DFT results

r2SCAN+rVV10 run on atomic Br/Cu(111), clean surface, coverage 1.14 per nm² finished: shortest bond from adsorbate Br to surface Cu = 2.49 Å